r2SCAN predicts that cubic pyrochlore Y2Ge2O7 (T/K = 600) has a median mean free path Λ of thermal energy carriers of 23 nm, a median group velocity vg of the heat carriers of 4.3 km s⁻¹ and a median relaxation time τ of the heat carriers of 6.0 ps.